bare monoclinic ZrO2(001), etch step HCl(g) → Cl (on 2 Zr) + H (on 1 O), with the surface's O-Zr formed (HCl splitting its H-Cl bond, starting over Zr and O), 1.07 nm² cell | r2SCAN+rVV10 (remark: not checked against measurements; the surface is metastable, as it has a lower form) | E_rxn (product minus isolated reactants): -1.69 eV
amorphous In-Ga-O with In:Ga = 2:1, O atom (neighbours Ga at 1.80 Å (which has 4 O), Ga at 1.81 Å (4 O); 1.99 Å from the defect) at an O vacancy (charge 0; the missing O was bonded to 2 In and 1 Ga; nearest metals In at 1.7 Å, In at 1.7 Å, Ga at 2.6 Å, Ga at 3.1 Å and Ga at 3.3 Å) | r2SCAN with half a core hole (remark: such values missed their lab check; a learned potential made the glass; it may ionize in a larger cell) | O K-edge NEXAFS onset shift referenced to the same atom without the defect: -0.68 eV | ΔE_centroid (O K-edge XAS, relative to the same atom without the defect): -0.03 eV
a-SiO2 at a surface coverage of 4.1 OH/nm², reaction O-SiMe2Cl* + H2O → O-SiMe2(OH)* + HCl (co-reactant's ligand exchange; following O-H* + SiMe2Cl2 → O-SiMe2Cl* + HCl; the grafted Si is bonded to one O of the surface), calculated in a cell of 1.45 square nanometers | r2SCAN+rVV10 (remark: one patch of a glass that a learned potential made; so low a frequency is only rough) | lower bound on the imaginary frequency of the transition state: 54 cm-1
H at an O vacancy near the interface of SiO2 with Si-strained Si0.75Ge0.25(001), depth in a-SiO2 = 1.8 Å, relative to interface 1 | HSE (remark: one site in one model; its depth differs with its charge; not checked against measurements) | passivation reaction energy relative to H2 molecules, with the Fermi level at Si0.75Ge0.25 midgap (negative if exothermic): 0.67 eV
titanium nitride (TiN) (Fm-3m, #225), unsupported (100) film with a thickness of 1.06 nm, made, 5 layers of atoms, upper face decorated with ordered hydrogen adatoms (5.6 nm⁻²), J ∥ [011], T = 300 K | PBEsol on rescaled r2SCAN geometries (remark: not checked against measurements) | Sharvin conductance per unit width with EF shifted by -0.2 eV: 13.3 G₀/nm | Sharvin conductance per unit width with EF shifted by -0.1 eV: 14.3 G₀/nm | Sharvin conductance per unit width with EF shifted by +0.1 eV: 16.7 G₀/nm | Sharvin conductance per unit width with EF shifted by +0.2 eV: 17.1 G₀/nm
MoP (P-6m2), Cl trapped at a vacancy of P, Cl next to 6 Mo and 2 P, including the vacancy's formation, Cl taken from Cl2 gas, removed P referred to the pure element | r²SCAN (remark: not checked against measurements) | dissolution energy neglecting zero-point vibrations: 3.04 eV | heat of solution with zero-point correction: 3.07 eV
aminated monoclinic HfO2(001), with 3.8 bridging NH2 and 3.8 bridging OH per nm², band of the symmetric Hf-N stretch of NH bonded to two Hf and Mo (mixed with the antisymmetric Hf-O stretch of O bonded to two Hf and Mo; one mode per cell) at the reacting site after the step N-H* + MoO2Cl2 → N-MoO2Cl* + HCl, 1.1 nm² cell | GGA-PBEsol (remark: the product may have lower forms) | average length of the stretching bonds: 2.196 Å
cubic diamond (carbon), Be–H defect pair (Be_C–H_i), ground-state structure at each charge state q | HSE | lowest principal value of the defect elastic dipole, q = -1, Fermi energy at the valence-band maximum (expansion positive): 11.6 eV | intermediate principal value of the elastic dipole tensor (positive = expansive) for charge state -1, Fermi level at the VBM: 18.5 eV | P1 in the -1 charge state for EF = Ev (elastic dipole principal values ordered P1 ≥ P2 ≥ P3, positive for dilatation of the crystal): 20.8 eV
third transition state in the aqueous cleavage of the Si-N bond of Si(CH3)(NH2)2-NHSiH3 (a cluster model of SiCN) by HF with H3PO4, 3 further explicit waters, etchant at 1 mol/L, its parts already together, associative path; at this point: Si-O forms and H transfer | B3LYP-D4/C-PCM | interatomic distance r(Si-N) for the bond to the departing group: 1.900 Å | abs(ν_imag): 90 cm-1 | r(Si–O, forming): 3.113 Å | attack angle relative to the bond to the leaving group: 85 °
non-crystalline In–Ga–Zn oxide with [In]:[Ga]:[Zn] = 1:3:6, In atom (bonded to 5 O; 3.86 Å from the defect) at interstitial H (charge +1; as a hydroxyl; nearest metals Zn at 2.4 Å, Zn at 2.4 Å, Zn at 2.6 Å, Ga at 2.8 Å and Zn at 2.8 Å) | r²SCAN (remark: not checked against measurements; a learned potential made the glass; includes a lasting rearrangement of the glass; without the cell's charged background, about 0.2 eV higher per unit of positive charge; with the core hole its sign may differ) | initial-state ΔBE(In 1s) vs. the In mean in the defect-free film: 0.26 eV | initial-state ΔBE(In 1s) vs. the same atom without the defect: 0.18 eV
amorphous In-Ga-Zn oxide (In:Ga:Zn = 3:2:1), O atom (bonded to 3 In and 1 Ga; 2.90 Å from the defect) at interstitial H (charge -1; as H on metal; nearest metals In at 1.8 Å, Ga at 1.9 Å, Ga at 2.3 Å, In at 2.6 Å and Ga at 3.7 Å) | LAK on r2SCAN geometries (remark: such values missed their lab check; a learned potential made the glass; usually not the lowest form at this charge; includes a lasting rearrangement of the glass) | ¹⁷O quadrupole coupling constant (C_Q): 3.15 MHz
germanium telluride (GeTe) (R3m, #160), polar rhombohedral, tensile loading along [10-11] with the other five stress components relaxed | r²SCAN | σ_true (tension, ε = 13.8%): 1.69 GPa | σ_true (tension, ε = 15%): 1.66 GPa | σ_true (tension, ε = 17.5%): 1.37 GPa
hydroxylated wurtzite ZnO(0001) (5.6 bridging OH/nm²), Sn atom (in C3H10NOSn; bonded to O, C and N, and to 2 O of the surface) of the adsorbed product of the step O-SnMe(NMe2)2* + H2O → O-SnMe(NMe2)(OH)* + HNMe2 (earlier: SnMe(NMe2)3 binds at O-H and loses NMe2 as HNMe2), adsorbate coverage of 0.92 per nm² | HSE06 ΔSCF on r2SCAN+rVV10 geometries (remark: not checked against measurements; the slab has an unscreened polarization field; the product may have lower forms) | core-level Sn 3d5/2 binding-energy shift (relative to Sn bonded to 3 N and C in gaseous SnMe(NMe2)3): -2.01 eV
aqueous cleavage of the Si-Si bond of SiF3-SiH2PH2 (a cluster model of phosphorus-doped silicon) by F⁻, 3 additional explicit water molecules, 1 M etchant, associative mechanism | LC-ωPBE-D3(BJ)/SMD//B3LYP-D4 (remark: this method missed its lab check; the change with temperature is unreliable) | log10 of the pseudo-first-order Eyring rate constant per bond in s⁻¹ at 80 °C and 1 mol/L etchant: 0.2
amorphous In-Ga-Zn oxide (In:Ga:Zn = 2:1:2), 14 Ga atoms, defect-free, quenched sample 5 | r2SCAN with semicore states (remark: such values missed their lab check; a learned potential made the glass) | mean absolute ⁷¹Ga quadrupolar coupling constant C_Q over all sites: 17.8 MHz | average absolute nuclear quadrupole coupling constant (C_Q) of ⁷¹Ga for the 11 sites with 4-fold oxygen coordination: 18.5 MHz | average absolute nuclear quadrupole coupling constant (C_Q) of ⁷¹Ga for the 3 sites with 5-fold oxygen coordination: 15.2 MHz
4H-silicon carbide, C on the Si site paired with a substitutional vanadium impurity at the Si site, 4H polytype, charge -1, C1 symmetry, local vibrational mode: the 2nd highest of 5 found about its light atoms, mostly of atoms other than the defect's C, in a phonon gap | r²SCAN (remark: the defect has a further local mode, which wasn't calculated) | fractional contribution to the mode kinetic energy from one C neighbor 1.67 Å from the defect's C: 0.31 | fractional contribution to the mode kinetic energy from one C neighbor 1.70 Å from the defect's C: 0.11 | fractional contribution to the mode kinetic energy from one C neighbor 1.69 Å from the defect's C: 0.09 | KE(defect C)/KE(mode): 0.04 | mode KE fraction on one nearby C: 0.03